DFT results

HSE gives VPd5Te in P4/mmm (-0.75% uniaxial strain along [001]) a largest spin moment on one atom of 1.944 μB.
r²SCAN predicts that HfTiV₂N₄ in Pmm2 has a volume of 9.7 Å³ per atom.